DFT results

According to AM05, a Cu_Mg center in Mg4Rh7As6 (Im-3m, No. 229) (sublattice concentration 1/8) (remark: doubtful: it includes the strain energy of another functional's geometry) has a ΔE_sub of 1.62 eV.
At the PBEsol level, a Ta_Al× center (next to 8 Ru) in Ta2Ru3IrAl2 (P4mm, No. 99) (32-atom cell, chemical potentials of the pure elements) shows a ΔE_f of 1.24 eV.
At the r2SCAN level, Fe substituting for Pb in alpha-PbO2 (Pbcn) (12.5% Fe) shows a cell parameter a of 4.961 angstrom, a unit-cell edge length b of 5.881 angstrom, a cell length c of 5.402 angstrom, an average nearest-neighbor distance at the 6-coordinate dopant site of 1.896 angstrom and a relative change in volume per atom of -4.194 %.
At the HSE06 level, the (001) surface of TbAgTe2 (P-421m) (9.4 Å film) (remark: not the ground state) shows a net spin moment of 1.50 Bohr magnetons per atom.
According to HSE06@PBE, a Se_S× center (site 2 of 4) in Cd5S4Se (Cm, No. 8) (30 atoms per supercell) has a theoretical largest spacing between adjacent energy levels near the Fermi level of 1.571 eV and a theoretical electronic gap between occupied and empty levels of 1.571 eV.
According to LDA, Zn2InAl3O8 (R-3m, No. 166) has a theoretical largest spacing between adjacent energy levels near the Fermi level of 2.738 eV and a theoretical electronic gap between occupied and empty levels of 2.738 eV.
According to PBEsol, Hf2ZrNbN4(11-20) surface (P-6m2, No. 187) (7.7 Å thick layer) has a work function of 4.01 eV.
According to HSE06, PdTl2F6(110) surface (Fm-3m, No. 225) (9.0 Å thick layer) has an ionization potential of 8.47 eV.
According to HSE06, CuB2SnO6 (P-1) has a theoretical electronic gap between occupied and empty levels of 3.891 eV and a largest atomic spin magnetic moment of 0.790 μ_B.
At the PET-OMat-S (machine-learned potential) level, TiPdNiSn(110) surface (F-43m, No. 216) (4.4 Å thick layer) shows a γ_surf of 1.14 J/m2.
At the r2SCAN level, MoNiP (Pnma) shows a cell parameter a of 5.752 angstrom, a unit-cell edge length b of 3.627 angstrom, a cell length c of 6.987 angstrom, a density of 8.458 g/cm³, an average nearest-neighbour interatomic distance of 2.290 angstrom and a separation of the closest pair of atoms of 2.221 angstrom. Experimentally, MoNiP (ordered Fe2P (C22) type, P-62m) has a density of 8.26 g/cm³ (measured density).
At the MACE-MPA-0 (machine-learned potential) level, a V_Ru× center (next to 2 Pt and 10 Ru) in Ru5Pt (P-62m, No. 189) (supercell size: 36 atoms, chemical potential limit: Ru-rich) shows a ΔE_f of 2.23 eV.
According to PBEsol, the (11-20) surface of Mg2Ti4CN (P-3m1) (4.6 Å film) has a work function of 3.48 eV.
According to rVV10, Zr2VTe6 (C2/m, No. 12) (remark: without LO-TO splitting) has a top zone-centre optical mode of 211 1/cm.
According to HSE06, a V_Sc× center (site 2 of 2) in Sc2PbZrO6 (R3, No. 146) (70 atoms per supercell) has a theoretical largest spacing between adjacent energy levels near the Fermi level of 2.051 eV, a theoretical electronic gap between occupied and empty levels of 1.266 eV, a total spin moment m_s of the cell of 1 μ_B and a largest atomic spin magnetic moment of 0.210 μ_B.
According to PET-MAD-S 1.6 (machine-learned potential), Cu substituting for Pt in Sr2CaPt6PdB2 (C2/m) (1 in 18) has a ΔE_sub of 1.25 eV.
According to vdW-DF3-opt2, YTaN2O(010) surface (Pmc2_1, No. 26) (18.4 Å thick layer) (remark: doubtful: it includes the strain energy of another functional's geometry) has a γ_surf of 1.08 J/m2.
At the LC-ωPBE level, Cd substituting for V in CaV2O6 (C2/m) (1 in 6) (remark: doubtful) shows a theoretical largest spacing between adjacent energy levels near the Fermi level of 4.790 eV.
At the r2SCAN level, MgLa2Y(110) surface (P4mm, No. 99) (10.4 Å thick layer) shows an average nearest-neighbour interatomic distance of 3.335 angstrom, an extent of the slab's atomic coordinates along the surface normal of 8.121 angstrom and a separation of the closest pair of atoms of 3.184 angstrom.
According to PBEsol, an Ag_Nb center in monoclinic gadolinium niobate (sublattice concentration 1/4) has a cell parameter a of 6.932 angstrom, a unit-cell edge length b of 10.93 angstrom, a cell length c of 5.067 angstrom, an average nearest-neighbor distance at the 4-coordinate dopant site of 2.000 angstrom and a relative change in volume per atom of -0.194 %.
At the PBEsol level, W5Mo4(101) surface (I4/mmm, No. 139) (11.9 Å thick layer) shows a N(E) within ~0.2 eV of E_F of 0.781 states/eV per atom.
At the N12 level, ZrTi2Fe2Cu (I4mm) shows a N(E) within ~0.4 eV of E_F of 0.868 states/eV per atom.
At the PBEsol level, a Sc_i× center in ScVF6 (Fm-3m, No. 225) (32 atoms per supercell) shows a N(E) within ~0.4 eV of E_F of 0.508 states/eV per atom, a near-E_F spin polarization of 98.73 %, a total spin moment m_s of the cell of 11 μ_B and a largest atomic spin magnetic moment of 2.020 μ_B.
At the optB88-vdW level, Hf2Pt2S3Se5 (Cm, No. 8) shows a m_h* (harmonic average over directions) of 0.378 m0.